DFT (r2SCAN) run on V7W [Im-3m, no. 229] finished: mass density = 8.23 g/cm3, E_hull (compound itself excluded from the hull) = 10 meV atom⁻¹, cohesive energy (E_coh) = 5.10 eV/atom, D(EF) = 1.43 per eV per atom
r²SCAN+U run on Mg3V4(PO4)6 [P-1, no. 2] finished: maximum magnetic moment on an individual atom = 1.51 Bohr magnetons, μ_0M_s = 0.00 T, lowest energy among non-FM spin configurations, referenced to FM = -10 meV per magnetic atom
HSEsol run on SbO(AsO4) [P212121] finished: magnetic moment = 0.00 μB/atom
r²SCAN+rVV10 run on kochkarite (PbBi4Te7) [P-3m1, no. 164] finished: largest principal value of the r2SCAN BTE lattice thermal conductivity tensor at 300 K = 1.54 W/m-K
DFT (r2SCAN) run on Sc2ZnGe2 [P4/mbm] finished: bulk modulus B0 = 95 GPa
r²SCAN+rVV10 run on CaPdIn4 [Cmcm, no. 63], (112) surface plane finished: surface formation energy = 0.90 J/m2
DFT (r2SCAN) run on γ-MoC [P-6m2] finished: r2SCAN resistivity of a square wire of width 8 nm at 300 K, including any spin-orbit correction = 22.5 μΩ-cm, Drude momentum relaxation time of electrons at 300 K in r2SCAN, with any spin-orbit coupling correction included = 33.3 fs, phonon-limited electrical resistivity at 77 K from the Ziman formula = 0.33 μΩ-cm, plasma energy ħω_p calculated with r2SCAN, including any SOC shift = 4.17 eV, phonon-limited TCR at 300 K (r2SCAN, including any SOC correction) = 0.542 % per K, ratio of worst-direction to best-direction resistivity in r2SCAN, after any SOC correction = 1.30
G₀W₀@r²SCAN run on SrAg2Bi2 [P4/nmm, no. 129] finished: τe at 2 eV (G₀W₀) = 18.6 fs, electron IMFP at 2 eV (G0W0) = 8.7 nm, electron IMFP at 5 eV (G0W0) = 1.32 nm, G0W0 quasiparticle lifetime of holes 2 eV below the Fermi level = 6.4 fs, hole IMFP at 2 eV (G0W0) = 3.4 nm
r²SCAN+rVV10 run on HoRh3Si7 [R-3c, no. 167] finished: V/N = 14.9 A^3/atom
DFT (r2SCAN) run on SrAg6Sn2 [P4/mmm] finished: formation energy = -0.17 eV/atom
Boltzmann equation in the hybrid HSE06 run on Sr2FeAlO6 [Fm-3m], temperature: 300 (remark: without scattering by spins) finished: direction-averaged lattice thermal conductivity κ_lat at 300 K from the HSE06 phonon BTE = 8.91 W/m-K, lowest principal lattice thermal conductivity κ_lat at T = 300 K with the HSE06 hybrid functional = 8.91 W/m-K, maximum-to-minimum directional phonon thermal conductivity ratio at 300 K from HSE06 = 1
hybrid DFT (HSE06) run on K2NaInAs2 [Ibam] finished: magnetic moment = 0.00 μB/atom
DFT (r2SCAN) run on LiYMgMoO6 [P2_1, no. 4] finished: static relative permittivity = 17.6
G₀W₀@r²SCAN run on Ag6Au3In [P2_1/m, no. 11] finished: electron IMFP at 5 eV (G0W0) = 3.43 nm
r²SCAN+rVV10 run on PdSeS [P2_12_12_1, no. 19], (001) surface plane finished: VBM depth below vacuum = 5.04 eV
r²SCAN+rVV10 run on TaNb4Sb4 [I4/m] finished: photon-energy span of the hyperbolic band = 0.00 eV, chroma in the L*a*b* color space = 3, lightness in CIE L*a*b* colour space = 75, a* = 0.00, b* = 3, smallest principal value of ħω_p = 2.47 eV
DD-RSH-CAM with spin-orbit coupling run on α-SrSiO3 [C2/c] finished: computed energy by which the lowest direct gap exceeds the band gap with the DD-RSH-CAM functional = 0.06 eV
DFT (r2SCAN) run on Cu3AsS4 [I-42m], (111) surface finished: surface formation energy = 0.38 J/m2
r²SCANh run on ordered AlSb0.125As0.875 [F-43m, no. 216] (remark: without LO-TO splitting) finished: highest Γ-point phonon frequency = 398 cm-1
DFT (r2SCAN) run on Pb11Ta5O26 [C2/m, no. 12] finished: magnetic moment = 0.02 μB/atom
Boltzmann equation in r²SCAN+U run on layered LiCrO2 [R-3m, no. 166], temperature: 300 (remark: without scattering by spins) finished: average κ_lat (r2SCAN+U, 300 K) = 15.34 W/m-K, lattice thermal conductivity along the least conductive direction at 300 K (BTE, r2SCAN+U) = 5.34 W/m-K, r2SCAN+U Boltzmann-transport phonon thermal conductivity anisotropy factor (highest/lowest direction) at T = 300 K = 3.81
DFT (r2SCAN) run on CsYZnTe3 [Cmcm, no. 63], (010) surface plane finished: VBM depth below vacuum = 2.92 eV
G₀W₀@r²SCAN run on Pr3GaO6 [Cmc2_1, no. 36] (remark: 4f levels left out) finished: computed minimum direct G0W0 band gap without excitonic effects = 5.93 eV
DFT (r2SCAN) run on Cs3GeTe3 [C2/c, no. 15] finished: computed smallest valence-to-conduction band separation at the same k-point = 1.48 eV
HSE06 with spin-orbit coupling where it matters, over all directions run on K6Ti2O7 [P2_1/c, no. 14], carriers: electrons finished: electron band mass = 0.59 m₀
DFT (r2SCAN) run on Y4C2F [Imma, no. 74], (001) surface plane finished: surface formation energy = 1.02 J/m2
DFT (r2SCAN) run on BaRuTeO6 [P312, no. 149] finished: shear elastic modulus = 39 GPa, modulus of elasticity = 104 GPa
r²SCAN+rVV10 run on Bi2O2Se [I4/mmm, no. 139], (112) surface plane finished: surface formation energy = 0.70 J/m2
r²SCAN+rVV10 run on InTe3 [Cmcm, no. 63] finished: bulk modulus B0 = 39 GPa
DFT (r2SCAN) run on Ti2AlC MAX phase [P6_3/mmc, no. 194], (0001) surface plane finished: surface formation energy = 2.16 J/m2
r²SCAN+rVV10 run on Li5Ti8O16 [P1, no. 1] finished: transport spin polarisation Pt (negative for minority spin) = 0.00 %, root mean square Fermi velocity = 3.51 10⁵ m/s, smallest unscreened plasma frequency for any polarisation direction = 0.53 eV, ρλ figure of merit = 53.5 10⁻¹⁶ Ω m², ρ0λ along the optimal transport axis = 34.4 10⁻¹⁶ Ω m², highest ρλ among the transport axes = 598.1 10⁻¹⁶ Ω m²
isotropic Eliashberg theory in r²SCAN run on Ti3ZnC2 MAX phase finished: r2SCAN-based isotropic Migdal–Eliashberg critical temperature corrected for spin-orbit interaction where applicable = 0.0 K